r²SCAN+rVV10 predicts that a film of α-Al(111) on trigonal MgCl2(0001) (remark: this method failed a lab check: work of separation) has a W_sep of 0.224 J m⁻².
r²SCAN+rVV10 predicts that a film of cubic Xe(100) on cubic PbTe(100) has a W_sep of 0.162 J m⁻², a minimum interfacial distance of 4.00 Å and an interfacial dipole of -0.214 eV.
r²SCAN+rVV10 predicts that a film of anticotunnite Cs2S(100) on t-HfO2(100) has a W_sep of 0.657 J m⁻², a minimum interfacial distance of 2.68 Å and an interfacial dipole of -2.38 eV.
r²SCAN+rVV10 predicts that P63mc ZnO(10-10) on P63/mmc MoTe2(0001) has a W_sep of 0.538 J m⁻², a minimum interfacial distance of 3.02 Å and an interfacial dipole of 0.512 eV.
r²SCAN+rVV10 gives P63mc CdBr2(0001) [4H polytype] on I222 Ag2BaSnS4(010) a W_sep of 0.182 J m⁻², a minimum interfacial distance of 3.56 Å and an interfacial dipole of -0.0611 eV.
r²SCAN+rVV10 predicts that a film of cubic K2Se(111) on orthorhombic Sr2Ge(100) has a W_sep of 0.641 J m⁻², a minimum interfacial distance of 3.26 Å and an interfacial dipole of -1.82 eV.
r²SCAN+rVV10 gives a film of orthorhombic perovskite KNbO3(010) on antiferroelectric PbZrO3(001) a W_sep of 0.835 J m⁻², a minimum interfacial distance of 2.16 Å and an interfacial dipole of -0.837 eV.
r²SCAN+rVV10 gives a film of fcc Cu(110) on orthorhombic AlGaN2(100) [wurtzite (11-20)], fit 3 (remark: this method failed a lab check: work of separation) a W_sep of 1.90 J m⁻².
r²SCAN+rVV10 gives a film of rhombohedral RbSmSe2(10-14) on rhombohedral Y6WO12(10-11) a W_sep of 1.54 J m⁻², a minimum interfacial distance of 2.27 Å and an interfacial dipole of 1.90 eV.
r²SCAN+rVV10 predicts that a film of cubic SrCl2(111) on monoclinic Ba2Bi2O5(10-1) has a W_sep of 0.316 J m⁻², a minimum interfacial distance of 2.47 Å and an interfacial dipole of 1.02 eV.
r²SCAN+rVV10 predicts that a film of face-centered cubic Pt(111) on cubic V3Ge(100), fit 2 has a W_sep of 5.18 J m⁻², a minimum interfacial distance of 2.38 Å and a contact potential difference (CPD) of 2.10 eV.
r²SCAN+rVV10 gives a film of cubic V3Sn(100) on cubic BN(100), fit 2 (remark: this method failed a lab check: work of separation) a W_sep of 4.10 J m⁻².
r²SCAN+rVV10 predicts that a film of cubic Si(110) on orthorhombic Bi2SiO5(110), fit 2 has a W_sep of 2.18 J m⁻², a minimum interfacial distance of 1.65 Å and an interfacial dipole of 1.62 eV.
r²SCAN+rVV10 gives Fm-3m CaTe(100) on P3121 Te(10-10) a W_sep of 0.355 J m⁻², a minimum interfacial distance of 3.34 Å and an interfacial dipole of -0.215 eV.
r²SCAN+rVV10 predicts that P63/mmc Pt2B(0001) on Fd-3m Si(100), fit 4 (remark: this method failed a lab check: work of separation) has a W_sep of 3.64 J m⁻².
r²SCAN+rVV10 predicts that a film of tetragonal MgF2(100) on M'-type GdTaO4(010) has a W_sep of 1.40 J m⁻², a minimum interfacial distance of 2.09 Å and an interfacial dipole of 0.847 eV.
r²SCAN+rVV10 gives a film of cubic SrF2(111) on hexagonal MoS2(0001) a W_sep of 0.270 J m⁻², a minimum interfacial distance of 2.92 Å and an interfacial dipole of -0.0652 eV.
r²SCAN+rVV10 gives a film of body-centered cubic K(110) on rhombohedral HgIn(01-12) a W_sep of 0.846 J m⁻², a minimum interfacial distance of 3.35 Å and a contact potential difference (CPD) of -1.68 eV.
r²SCAN+rVV10 predicts that Fm-3m Rh2P(100) on Fm-3m CaO(100) (remark: this method failed a lab check: work of separation) has a W_sep of 1.30 J m⁻².
r²SCAN+rVV10 predicts that P-3m1 MgBr2(0001) on P-3m1 Ba5Ta4O15(0001) has a W_sep of 0.248 J m⁻², a minimum interfacial distance of 3.44 Å and an interfacial dipole of 0.180 eV.
r²SCAN+rVV10 predicts that a film of tetragonal FePt(101) on TiO2(101) [P4_2/mnm] (remark: this method failed a lab check: work of separation) has a W_sep of 2.09 J m⁻².
r²SCAN+rVV10 predicts that a film of tetragonal LaOF(101) on trigonal Nd2O2Se(0001) has a W_sep of 1.86 J m⁻², a minimum interfacial distance of 2.32 Å and an interfacial dipole of 0.186 eV.
r²SCAN+rVV10 gives a film of cubic SrO(100) on rhombohedral Cs2O(0001) a W_sep of 0.246 J m⁻², a minimum interfacial distance of 3.45 Å and an interfacial dipole of 0.0242 eV.
r²SCAN+rVV10 gives a film of cubic NaCl(100) on rhombohedral RbYS2(11-20), fit 2 a W_sep of 0.423 J m⁻², a minimum interfacial distance of 2.77 Å and an interfacial dipole of -0.119 eV.